Computed values

Within HISS, PdZr2Sb3 [P-4m2, No. 115] is found to have an electronic DOS in a window of about ±0.2 eV centered on the Fermi energy of 0.333 states/eV per atom.
Within HSE, Ta3HfP2 [I4mm, No. 107] is found to have an electronic DOS in a window of about ±0.2 eV centered on the Fermi energy of 0.473 states/eV per atom.
AlAg6Cd [P-6m2, No. 187] was studied in MS0, where its electronic DOS in a window of about ±0.2 eV centered on the Fermi energy equals 0.320 states/eV per atom.
GaCuIr2 [Fm-3m, No. 225] was studied in MS0, where its electronic DOS in a window of about ±0.2 eV centered on the Fermi energy equals 0.982 states/eV per atom and its avg. Fermi velocity v_F equals 3.802 10⁵ m/s.
Lu2SiSe [P4/mmm, No. 123] was studied in MS-B86bl, where its electronic DOS in a window of about ±0.2 eV centered on the Fermi energy equals 0.183 states/eV per atom and its avg. Fermi velocity v_F equals 5.971 10⁵ m/s.
Within HSE, Cu2Te2S [C2/m, No. 12] is found to have an electronic DOS in a window of about ±0.2 eV centered on the Fermi energy of 0.296 states/eV per atom.
CuNi2Ru [P-6m2, No. 187] (ε = -2.25% along [1-100], all other strain components zero) was studied in OFR2, where its electronic DOS in a window of about ±0.2 eV centered on the Fermi energy equals 1.049 states/eV per atom and its avg. Fermi velocity v_F equals 3.258 10⁵ m/s.
Within PBEsol+SOC, CrFe2Ti [P4/mmm, No. 123] is found to have an electronic DOS in a window of about ±0.2 eV centered on the Fermi energy of 1.247 states/eV per atom, a largest local spin magnetic moment μ_spin of 1.237 μB and a maximum magnitude of the site-projected orbital moment of 0.026 μB.
Within HSE, Rh3Ca2As [R-3m, No. 166] (+1% biaxial strain parallel to (0001)) is found to have an electronic DOS in a window of about ±0.2 eV centered on the Fermi energy of 0.394 states/eV per atom, a total energy per atom referenced to zero strain of 2.363 meV/atom and a mean in-plane normal stress in the tension-positive convention of 1.994 GPa.
PtNO2F6 [Cmmm, No. 65] (under 4.5 GPa pressure) was studied in DFT-LDA, where its electronic DOS in a window of about ±0.2 eV centered on the Fermi energy equals 0.710 states/eV per atom, its spin polarisation in the vicinity of the Fermi level equals -45.69 % and its largest local spin magnetic moment μ_spin equals 0.406 μB.
AlIr2ZrY [I-4m2, No. 119] (+2.4% axial strain in the [001] direction) was studied in r²SCAN, where its electronic DOS in a window of about ±0.2 eV centered on the Fermi energy equals 0.662 states/eV per atom and its σ (uniaxial, tension positive) equals 3.162 GPa.
Within rVV10, Ni3RuY2 [R-3m, No. 166] is found to have an electronic DOS in a window of about ±0.2 eV centered on the Fermi energy of 0.969 states/eV per atom.
Within rVV10, AgBrCl [P21/m] (-1% uniaxial strain along [010]) is found to have an electronic DOS in a window of about ±0.2 eV centered on the Fermi energy of 0.703 states/eV per atom, a total energy per atom referenced to zero strain of 0.312 meV/atom and a σ (uniaxial, tension positive) of -0.390 GPa.
Within rVV10+SOC, Mn5SbTe2 [I4/mmm] is found to have an electronic DOS in a window of about ±0.2 eV centered on the Fermi energy of 0.490 states/eV per atom, a largest local spin magnetic moment μ_spin of 2.248 μB and a maximum magnitude of the site-projected orbital moment of 0.032 μB.
Within optPBE-vdW, La2Pd2PNO2 [P4mm] is found to have an electronic DOS in a window of about ±0.2 eV centered on the Fermi energy of 0.313 states/eV per atom.
alpha-VSr2O4 [I4/mmm, No. 139] (+3% biaxial strain parallel to (001), zero out-of-plane strain) was studied in optB88-vdW, where its electronic DOS in a window of about ±0.2 eV centered on the Fermi energy equals 0.431 states/eV per atom, its spin polarisation in the vicinity of the Fermi level equals 85.49 % and its largest local spin magnetic moment μ_spin equals 0.737 μB.
AgInSe2 [R-3m] (+1.5% biaxial strain in the (11-20) plane, other dimensions held) was studied in r²SCAN, where its electronic DOS in a window of about ±0.2 eV centered on the Fermi energy equals 0.190 states/eV per atom, its avg. Fermi velocity v_F equals 3.230 10⁵ m/s, its total energy per atom referenced to zero strain equals 4.353 meV/atom and its mean in-plane normal stress in the tension-positive convention equals 1.961 GPa.
Cu3AuLi2 [P4/mmm, No. 123] (in the unit cell of Pd2AuCu3) was studied in HSE, where its electronic DOS in a window of about ±0.2 eV centered on the Fermi energy equals 0.266 states/eV per atom.
Fe2Pd4CuPt [Cmmm] was studied in v2-sregTM, where its electronic DOS in a window of about ±0.2 eV centered on the Fermi energy equals 0.604 states/eV per atom, its spin polarisation in the vicinity of the Fermi level equals -40.52 % and its largest local spin magnetic moment μ_spin equals 3.291 μB.
Hf3RuIn2 [P4/mmm] was studied in r²SCAN, where its electronic DOS in a window of about ±0.2 eV centered on the Fermi energy equals 0.653 states/eV per atom, its Drude plasma energy ħω_p averaged over directions equals 3.455 eV, its free-carrier plasma energy in the ab plane equals 3.665 eV, its Drude plasma frequency for light polarized along c equals 2.991 eV, its (ρλ)_avg over directions equals 16.28 10⁻¹⁶ Ω m² and its ρλ figure of merit for basal-plane transport equals 14.74 10⁻¹⁶ Ω m².
CdZnSn [P63mc] (on the lattice of MgZnSn) was studied in GGA-PBEsol, where its electronic DOS in a window of about ±0.2 eV centered on the Fermi energy equals 0.339 states/eV per atom, its Drude plasma energy ħω_p averaged over directions equals 7.075 eV, its free-carrier plasma energy in the ab plane equals 7.462 eV, its Drude plasma frequency for light polarized along c equals 6.230 eV, its (ρλ)_avg over directions equals 10.51 10⁻¹⁶ Ω m² and its ρλ figure of merit for basal-plane transport equals 9.415 10⁻¹⁶ Ω m².
TiWC [P-3m1, No. 164] (in the unit cell of WMoC) was studied in r²SCAN, where its electronic DOS in a window of about ±0.2 eV centered on the Fermi energy equals 0.555 states/eV per atom, its Drude plasma energy ħω_p averaged over directions equals 3.316 eV, its free-carrier plasma energy in the ab plane equals 3.685 eV, its Drude plasma frequency for light polarized along c equals 2.413 eV, its (ρλ)_avg over directions equals 13.77 10⁻¹⁶ Ω m² and its ρλ figure of merit for basal-plane transport equals 11.43 10⁻¹⁶ Ω m².
Within GGA-PBEsol, Cu3O [P-31m] (at 6 GPa) is found to have an electronic DOS in a window of about ±0.2 eV centered on the Fermi energy of 0.230 states/eV per atom.
AlNb2 [Fmmm, No. 69] was studied in LDA (VWN), where its electronic DOS in a window of about ±0.2 eV centered on the Fermi energy equals 0.818 states/eV per atom and its avg. Fermi velocity v_F equals 4.269 10⁵ m/s.